Within MACE-MPA-0 (machine-learned potential), NaCaHfNbO6 in F-43m is found to have an enthalpy of formation of -2.99 eV/atom. HInO2 in Pmn2_1 was studied in SevenNet-l3i5 (machine-learned potential), where its enthalpy of formation equals -1.39 eV/atom. Within DFT-PBE, Cs2TaNbO6 in P4/mmm is found to have an enthalpy of formation of -2.32 eV/atom. Within LAK, Ba2AlTaO6 in Fm-3m is found to have an enthalpy of formation of -3.34 eV/atom. Within DFT-r2SCAN, InBNP in Amm2 (remark: doubtful: it includes the strain energy of another functional's geometry) is found to have an enthalpy of formation of 0.56 eV/atom. Within DFT-PBEsol, SnGeTe2 in P4/mmm is found to have an enthalpy of formation of -0.16 eV/atom. Within WC, Ge5Si3 in P3m1 (remark: doubtful: it includes the strain energy of another functional's geometry) is found to have an enthalpy of formation of 0.02 eV/atom. Within DFT (LDA), NbWS2Se2 in P3m1 is found to have an enthalpy of formation of -0.92 eV/atom. HgFI in P-4m2 was studied in DFT (LDA), where its enthalpy of formation equals -1.10 eV/atom. PbSrGe2O6 in P4/mmm was studied in SevenNet-0 (machine-learned potential), where its enthalpy of formation equals -1.79 eV/atom. Hf2Ti2VN5 in R3m was studied in DFT-PBE, where its enthalpy of formation equals -1.56 eV/atom. Ni4GeSi in P-6m2 was studied in DFT-PBEsol (remark: doubtful: it includes the strain energy of another functional's geometry), where its enthalpy of formation equals -0.43 eV/atom. CsCuI3 in P6_3/mmc was studied in DFT (LDA) (remark: doubtful: it includes the strain energy of another functional's geometry), where its enthalpy of formation equals -0.94 eV/atom. Within DFT-PBE, DyCo5Ni4Ge4 in I4/mcm is found to have an enthalpy of formation of -0.32 eV/atom. Within rev-vdW-DF2, MoNbCN in P4/mmm (remark: doubtful: it includes the strain energy of another functional's geometry) is found to have an enthalpy of formation of -0.47 eV/atom. Within DFT-PBE, NbInBi in Cc is found to have an enthalpy of formation of 0.04 eV/atom.